DFT results

monoclinic HfO2 in P21/c, N on O's site next to a vacancy of O, on the O site with 4 Hf neighbours at a mean 2.20 Å and the O site with 3 Hf neighbours at a mean 2.08 Å, net spin 0 μB at charge +1 and 1 μB at charge 0; HISS (remark: such barriers missed their lab check, and real ones can be far lower); classical electron trapping barrier from configuration-coordinate potential energy curves, defect charge +1 before capture: 0.10 eV; electron capture barrier from Marcus theory (initial charge state +1): 0.08 eV